crystal	space group	case	functional	remark	result	experimental value
EuGe2-type barium disilicide	-	biaxially strained by -0.75% in the (11-20) plane	DFT (LDA)	-	DOS within ~0.2 eV of E_F 0.340 states/eV per atom; average electron speed at the Fermi level 5.771 10⁵ m/s	-
HfTeHI	R3m	-	r2SCAN+D3(BJ)	-	mean atomic volume 22.6 Å³ per atom	-
Pt3ScGe	P4mm	-	DFT-r2SCAN	-	bulk elastic modulus 138 GPa	-
AgLa2As2O	C2/m	-	SevenNet-0 (machine-learned potential)	doubtful: it relaxed to a cell whose proportions differ from the given one's by over 8%	bulk elastic modulus 65 GPa	-
NiPdYBaO5	P4mm	cell parameters taken from BaYCuNiO5	DFT-r2SCAN	-	⟨d_NN⟩ 2.064 Å; mean distance between the palladium site and the 5 closest atoms 2.002 Å	-
manganese hexafluorotitanate	P-1	-	DFT-HSE06	doubtful	directionally averaged hole effective mass (harmonic mean) 1.622 m₀	-
Rh2SrSe6	P-31m	-	WC	-	mean atomic volume 23.7 Å³ per atom	-
Pb6SSeTe4	Cm	biaxially strained by -2% in the (100) plane	r2SCAN+rVV10	-	calculated smallest valence-to-conduction band gap at the same k-point 0.591 eV	-
BaAg2C2O6	P-3	-	DFT (LDA)	doubtful: it includes the strain energy of another functional's geometry	ΔE_f -1.53 eV atom⁻¹	-
CdMgNa2F6	R3	-	DFT-PBEsol	-	ΔE_f -2.77 eV atom⁻¹	-
dry ice (carbon dioxide)	-	-	HSE06+D3	-	cell parameter a 5.680 Å; density ρ 1.595 g cm⁻³; ⟨d_NN⟩ 1.162 Å	a = 5.57 Å (cP12), density 1.56 g/cm³ (cubic, 194 K)
CoTiSr4O8	Cmmm	under 8 GPa pressure	DFT-PBEsol	-	mean atomic volume 12.1 Å³ per atom	-
Ni2Cu3	Immm	+2% biaxial strain in the (100) plane	HISS	-	mean in-plane stress σ_∥ (positive = tensile) 3.314 GPa	-
GaNiO3	P6_3/mmc	-	MACE-MPA-0 (machine-learned potential)	-	minimum optical phonon frequency ω_min at the Γ point (imaginary modes negative) 65.82 cm^-1	-
marcasite iron disulfide	-	under uniaxial strain of +2.4% in the [010] direction	DFT-PBEsol	doubtful	directionally averaged hole effective mass (harmonic mean) 0.894 m₀	-
C2HgN2	I-42d	+3% shear strain between [110] and [001]	r2SCAN+D3(BJ)	-	directionally averaged hole effective mass (harmonic mean) 2.288 m₀; E(ε) − E(0) 0.244 meV atom⁻¹; shearing stress 0.124 GPa	-
zincblende beryllium telluride	-	under uniaxial strain of +1.2% in the [110] direction	DFT-HSE06	-	calculated energy band gap 2.58 eV	unstrained BeTe (zinc blende, F-43m): band gap 2.8 eV (300 K, indirect, optical reflection)
TiNiPt2AlGa	Pmm2	Pmm2 order with 100% unlike pairs	DFT-HSE06	doubtful: it includes the strain energy of another functional's geometry	total energy with respect to the Pmm2 configuration with 0% unlike-atom pairs -9.313 meV atom⁻¹	-
Ir4Nb3HfCa2	C222	-	vdW-DF-cx	-	calculated energy band gap 0.00 eV	-
AgRu3Y2	R-3m	-	BEEF-vdW	-	DOS within ~0.2 eV of E_F 1.202 states/eV per atom	-
AcLaBa2O4Br2	Amm2	-	DFT-PBEsol	-	ΔE_f -2.99 eV atom⁻¹	-
AlHgCsP2	C2/m	-	PET-MAD-S 1.6 (machine-learned potential)	-	ΔE_f -0.36 eV atom⁻¹	-
MnCu4Al5	P4/mmm	-	GAM	-	magnetic moment 0.23 Bohr magnetons per atom	-
TiSi4C5	R3m	-	DFT-r2SCAN	-	ΔE_f -0.30 eV atom⁻¹	-
titanium(III) oxychloride	-	sheet	BLYP	-	DOS within ~0.2 eV of E_F 0.567 states/eV per atom	-
Ca5MgTe5S	Cm	-1.5% biaxial strain in the (100) plane	GW (G₀W₀@r2SCAN)	-	calculated energy band gap 3.05 eV	-
MnHf2Se3S3	Cm	-	DFT-HSE06	doubtful: it includes the strain energy of another functional's geometry	ΔE_f -1.24 eV atom⁻¹	-
NiRu2Mo	P4/mmm	-	MACE-MPA-0 (machine-learned potential)	-	minimum optical phonon frequency ω_min at the Γ point (imaginary modes negative) 92.86 cm^-1	-
InCuHf	P-62m	biaxially strained by +1.5% in the (0001) plane	DFT-PBEsol	-	DOS within ~0.2 eV of E_F 0.443 states/eV per atom; E(ε) − E(0) 3.684 meV atom⁻¹; mean in-plane stress σ_∥ (positive = tensile) 2.192 GPa	-
Zn2HgCdTe4	Pm	biaxially strained by +1.2% in the (001) plane	DFT-PBEsol	-	E(ε) − E(0) 1.968 meV atom⁻¹; mean in-plane stress σ_∥ (positive = tensile) 0.903 GPa	-
C5H4N2O3S2	P-1	-	r2SCAN+D3(BJ)	-	calculated smallest valence-to-conduction band gap at the same k-point 2.556 eV	-
V9O17	P-1	-	DFT-PBEsol	-	calculated energy band gap 0.00 eV	-